Within HSE06 on r²SCAN geometries, an O atom (bonded to 1 In and 2 Ga; 3.62 Å from the defect) at an O vacancy holding one H (charge +1; as H on metal; the missing O was bonded to 2 In, 1 Ga and 1 Zn; nearest metals In at 2.1 Å, In at 2.2 Å, Ga at 2.2 Å, Zn at 2.6 Å and Zn at 3.6 Å) in amorphous 1:3:2 indium-gallium-zinc oxide (remark: such values missed their lab check; a learned potential made the glass) is found to have a nuclear quadrupole coupling constant C_Q of ¹⁷O of 4.91 MHz.
An O atom (bonded to 4 In; 2.95 Å from the defect) at interstitial H (charge -1; as a hydroxyl; nearest metals In at 2.6 Å, In at 2.7 Å, In at 3.0 Å, In at 3.1 Å and In at 3.2 Å) in In$_2$O$_3$ in the amorphous state was studied in r2SCAN meta-GGA (remark: such values missed their lab check; a learned potential made the glass; it may ionize in a larger cell; metals trap two of the electrons, and in HSE06 such forms are almost never as stable as charge +1; includes a lasting rearrangement of the glass), where its nuclear quadrupole coupling constant C_Q of ¹⁷O equals -1.06 MHz and its quadrupolar asymmetry parameter η$_Q$ equals 0.86.
An O atom (bonded to 1 In and 3 Zn; 3.22 Å from the defect) at an O vacancy (charge +2; the missing O was bonded to 1 In and 3 Zn; nearest metals In at 1.6 Å, Zn at 2.5 Å, Zn at 2.5 Å, Zn at 2.7 Å and Ga at 3.0 Å) in amorphous In-Ga-Zn oxide (In:Ga:Zn = 1:1:4) was studied in LAK on r²SCAN geometries (remark: such values missed their lab check; a learned potential made the glass), where its nuclear quadrupole coupling constant C_Q of ¹⁷O equals -2.40 MHz.
Within LAK on r²SCAN geometries, an O atom (bonded to 2 In and 2 Ga at 1.95 to 2.28 Å) in amorphous In-Ga-O with In:Ga = 1:5 (quenched structure 1, no defects) (remark: such values missed their lab check; a learned potential made the glass; the sign means little, as η is near 1) is found to have a nuclear quadrupole coupling constant C_Q of ¹⁷O of 1.76 MHz.
An O atom (bonded to 2 In and 1 Ga; 2.50 Å from the defect) at an O vacancy holding one H (charge -1; as H on metal; the missing O was bonded to 2 In and 1 Ga; nearest metals Ga at 1.5 Å, In at 2.0 Å, In at 2.4 Å, Ga at 3.0 Å and Ga at 3.4 Å) in amorphous In-Ga-O with In:Ga = 1:2 was studied in LAK on r²SCAN geometries (remark: such values missed their lab check; a learned potential made the glass; metals trap two of the electrons, and in HSE06 such forms are almost never as stable as charge +1), where its nuclear quadrupole coupling constant C_Q of ¹⁷O equals 5.71 MHz.
An O atom (bonded to 3 Ga; 3.22 Å from the defect) at an O vacancy holding one H (charge -1; as H on metal; the missing O was bonded to 3 Ga; nearest metals Ga at 1.6 Å, Ga at 1.9 Å, Ga at 2.4 Å, Ga at 3.2 Å and Ga at 3.5 Å) in Ga$_2$O$_3$ in the amorphous state was studied in LAK on r²SCAN geometries (remark: such values missed their lab check; a learned potential made the glass; metals trap two of the electrons, and in HSE06 such forms are almost never as stable as charge +1), where its nuclear quadrupole coupling constant C_Q of ¹⁷O equals 2.93 MHz.
Within HSE06 on r²SCAN geometries, an O atom (bonded to 2 In and 2 Zn; 2.84 Å from the defect) at interstitial H (charge -1; as H on metal; nearest metals Zn at 1.7 Å, Zn at 1.7 Å, Zn at 2.9 Å, Ga at 3.0 Å and Zn at 3.3 Å) in amorphous In-Ga-Zn oxide (In:Ga:Zn = 1:3:6) (remark: such values missed their lab check; a learned potential made the glass; usually not the lowest form at this charge; includes a lasting rearrangement of the glass) is found to have a nuclear quadrupole coupling constant C_Q of ¹⁷O of 2.71 MHz.
An O atom (bonded to 2 In, 1 Ga and 1 Zn; 3.44 Å from the defect) at interstitial H (charge -1; as a hydroxyl; nearest metals Ga at 2.3 Å, Zn at 2.6 Å, Ga at 2.7 Å, Ga at 3.0 Å and In at 3.6 Å) in low-density non-crystalline InGaZnO$_4$ (mass density 5.24 g/cm³) was studied in HSE06 on r²SCAN geometries (remark: such values missed their lab check; a learned potential made the glass; metals trap two of the electrons, and in HSE06 such forms are almost never as stable as charge +1), where its nuclear quadrupole coupling constant C_Q of ¹⁷O equals -2.81 MHz.